Calculated properties

Within PBEsol on r2SCAN geometries, Li-for-Ti substitution in amorphous Ti35Al15N50 (site-averaged) (remark: not checked against measurements; a learned potential made the glass; only 1 site gave a value; sites were chosen for an easy hop of the host's atom) is found to have a migration energy for exchange with a neighbouring Ti vacancy of 0.35 eV.